Compound, Symmetry, Method, Electron effective mass m* [m0]
Mg4HfN4, P2/m, "r²SCAN, without spin-orbit coupling, over all directions", 0.51
Mg2TiS4, Cmmm, "HSE06 with spin-orbit coupling where it matters, over all directions", 0.60